formula & space group & case & theory & remark & surface formation energy [J m⁻²] \\
\hline
GeSiO4 (001) surface & P21/c, no. 14 & 4.7 Å thick film & PBEsol & doubtful: it includes the strain energy of another functional's geometry & 1.0 \\